* SnPb4S4Te (11-20) in R3m, #160, thickness t = 4.2 Å: HSE03 electron affinity (EA) 3.07 eV
* TlCdCsCl6 (11-20) in P312, #149, thickness t = 6.8 Å: DFT-PBEsol electron affinity (EA) 5.22 eV
* ZnPt3Ca2Si4 in C222, #21: DFT (r2SCAN) density of electronic states g(E) within roughly 0.4 eV on either side of the Fermi level 0.366 states/eV per atom
* Ta3Al in Cmcm, (010) surface, 14.2 Å film: DFT-PBEsol γ_surf 2.75 J m⁻²
* ZrTl2Br6 (001) in C2/m, #12, thickness t = 12.2 Å: hybrid DFT (HSE06) ionization potential 7.27 eV
* Sn4As3S in Cmmm, neutral Sn-on-As antisite (site 1 of 2), 32-atom cell: DFT (LDA) density of electronic states g(E) within roughly 0.4 eV on either side of the Fermi level 0.423 states/eV per atom
* CaCo4P2 in P42/mnm, Y substituting for Ca, 1 in 4: hybrid DFT (HSE06) density of electronic states g(E) within roughly 0.4 eV on either side of the Fermi level 0.477 states/eV per atom
* TlCsF2 (001) in C2/m, #12, thickness t = 16.2 Å: vdW-DF3-opt1 (remark: doubtful: it includes the strain energy of another functional's geometry) γ_surf 0.25 J m⁻²
* Pt4Ca4Si3Ge in R3, #146: DFT (r2SCAN) ΔEf -1.04 eV/atom
* CuRh4Sr2Sb3 in C222, #21: DFT-PBEsol density of electronic states g(E) within roughly 0.4 eV on either side of the Fermi level 0.611 states/eV per atom
* SnV2ZrSe8 in C2, #5, 2D slab, thickness 1 layer: r²SCAN+D3(BJ) vacuum work function 5.87 eV
* Au2PdTi (100) in Pmmn, #59, thickness t = 4.7 Å: DFT (r2SCAN) vacuum work function 4.87 eV